When substitutional S on Ti sites at the (101) twin boundary of C54-TiSi2 (one impurity atom per 0.80 nm², a being the shortest cell edge and c the longest) is calculated with RPBE (remark: not checked against measurements), the impurity segregation energy at the most favourable site with respect to a substitutional lattice site in bulk TiSi2 (negative = exothermic) is -0.37 eV.